Computed values

Within DFT-HSE06, V$_{7}$W$_{6}$(10-11) (space group #166) (8.4 Å thick layer) is found to have a calculated VBM–CBM gap of 0.00 eV.
Within DFT-PBEsol, Cs$_{2}$LiAgTiTe$_{4}$ (space group #3) is found to have a calculated VBM–CBM gap of 1.26 eV.
Within DFT-HSE06, Yb$_{2}$O$_{2}$S (space group #164) (remark: doubtful: two programs disagree under PBEsol; 4f levels left out) is found to have a calculated VBM–CBM gap of 4.17 eV.
GaBN$_{2}$(11-20) (space group #156) (5.7 Å thick layer) was studied in AM05, where its calculated VBM–CBM gap equals 2.10 eV.
Within DFT-HSE06, CuGe$_{4}$ (space group #152) is found to have a calculated VBM–CBM gap of 0.00 eV.
MgHg$_{2}$SSe$_{2}$(010) (space group #36) (10.9 Å thick layer) was studied in DFT-HSE06, where its calculated VBM–CBM gap equals 1.82 eV.
A (100) surface slab of Sc$_{2}$Te (around 8 angstroms thick, outermost scandium swapped out for hafnium) was studied in DFT-r2SCAN, where its calculated VBM–CBM gap equals 0.00 eV.
The (001) surface of Ca2CdO3 (space group Immm) (20.0 Å film) was studied in OFR2, where its calculated VBM–CBM gap equals 1.49 eV.
Within DFT-PBEsol, FrLiPo(100) (space group #129) (15.4 Å thick layer) is found to have a calculated VBM–CBM gap of 1.27 eV.
The (10-10) surface of Y2ZrIr3 (space group P63/mmc) (14.6 Å film) was studied in DFT-PBEsol, where its calculated VBM–CBM gap equals 0.00 eV.
Within DFT (LDA), the (001) surface of Zr2CuSi4 (space group Cmcm) (9.2 Å film) is found to have a calculated VBM–CBM gap of 0.00 eV.
Within HSEsol, the (001) surface of Y3Ge2Si2 (space group C2/m) (20.0 Å film) is found to have a calculated VBM–CBM gap of 0.00 eV.